Calculated properties

compound  system  method  remark  result
adlayer of atomic Cu on Al/Cu-terminated θ-CuAl2(101)  periodic surface cell of 1.41 square nanometres  rev-vdW-DF2  the surface itself rearranges; at best metastable in rev-vdW-DF2; lies above a mixture of thinner and denser layers in rev-vdW-DF2; may be far too high, as forms that rebuild the surface were set aside  Φ at 14.9 adsorbates per nm² 4.57 eV; average net Bader charge on each adsorbate at 14.9 nm^-2 -0.71 e; Φ at 21.3 adsorbates per nm² 4.92 eV; average net Bader charge on each adsorbate at 21.3 nm^-2 -0.60 e
ZrN(100) surface carrying 7.2 adsorbed fluorine atoms per nm², with no adsorbates beforehand  in-plane supercell area: 0.84 nm2  rev-vdW-DF2//r2SCAN+rVV10  -  electronic work function 6.39 eV; work function change upon surface modification 3.66 eV